Computed values

* BiNaZn in F-43m: vdW-DF-cx mass density 6.53 g cm⁻³, decomposition energy ΔE_d (compound minus competing phases) 52 meV/atom, density of states at the Fermi level 0.06 per eV per atom
* Ba3O5Zn2 in P-1: DFT (r2SCAN) mass density 5.86 g cm⁻³, decomposition energy ΔE_d (compound minus competing phases) 27 meV/atom, atomisation energy per atom 4.68 eV per atom
* B2CoCuO5 in P21/c: r²SCAN+U mass density 4.15 g cm⁻³, decomposition energy ΔE_d (compound minus competing phases) 67 meV/atom
* FeScAlCrTe6 in P21/m: r²SCAN+rVV10 mass density 5.20 g cm⁻³, decomposition energy ΔE_d (compound minus competing phases) 41 meV/atom, atomisation energy per atom 3.76 eV per atom
* Al2Mg2O5 in Amm2: DFT (r2SCAN) mass density 3.59 g cm⁻³, decomposition energy ΔE_d (compound minus competing phases) 34 meV/atom, atomisation energy per atom 5.91 eV per atom
* AuGaO5Si in C2/m: r²SCAN+rVV10 mass density 6.95 g cm⁻³, decomposition energy ΔE_d (compound minus competing phases) 56 meV/atom, atomisation energy per atom 5.05 eV per atom
* wurtzite CdO in P63mc: DFT (r2SCAN) mass density 6.56 g cm⁻³, atomisation energy per atom 3.13 eV per atom; vs observed: CdO (Fm-3m): density 8.15 g/cm³ (293 K, crystalline); CdO (rocksalt, Fm-3m): cohesive energy 3.2 eV per atom
* AlN5Ti3 in C2/m: DFT (r2SCAN) mass density 4.29 g cm⁻³, decomposition energy ΔE_d (compound minus competing phases) 115 meV/atom, atomisation energy per atom 6.20 eV per atom, density of states at the Fermi level 0.10 per eV per atom
* CrB5 in P-6m2: DFT (r2SCAN) mass density 3.86 g cm⁻³, decomposition energy ΔE_d (compound minus competing phases) 84 meV/atom, atomisation energy per atom 5.88 eV per atom, density of states at the Fermi level 0.08 per eV per atom
* MgOSSr in Cmcm: DFT (r2SCAN) mass density 3.61 g cm⁻³, atomisation energy per atom 4.77 eV per atom
* Fe2O6W in Cc: r²SCAN+U mass density 6.08 g cm⁻³, decomposition energy ΔE_d (compound minus competing phases) 52 meV/atom
* SiTi in P213: DFT (r2SCAN) mass density 4.14 g cm⁻³, decomposition energy ΔE_d (compound minus competing phases) 323 meV/atom, atomisation energy per atom 5.15 eV per atom, density of states at the Fermi level 0.90 per eV per atom; vs observed: SiTi (Pnma): density 4.21 g/cm³ (X-ray)
* MoNb2O6 in Pbcn: DFT (r2SCAN) mass density 6.10 g cm⁻³, decomposition energy ΔE_d (compound minus competing phases) 26 meV/atom, atomisation energy per atom 6.52 eV per atom, density of states at the Fermi level 0.17 per eV per atom
* FeGa2Te5 in R-3m: r²SCAN+rVV10 mass density 6.60 g cm⁻³, decomposition energy ΔE_d (compound minus competing phases) 136 meV/atom, atomisation energy per atom 3.08 eV per atom, density of states at the Fermi level 0.36 per eV per atom
* Co4In2Pd2Sc3Sn in Immm: DFT (r2SCAN) mass density 8.00 g cm⁻³, decomposition energy ΔE_d (compound minus competing phases) 49 meV/atom, atomisation energy per atom 4.42 eV per atom, density of states at the Fermi level 0.36 per eV per atom
* AgKO2Tm in P2/m: DFT (r2SCAN) mass density 7.23 g cm⁻³, decomposition energy ΔE_d (compound minus competing phases) 48 meV/atom, density of states at the Fermi level 0.05 per eV per atom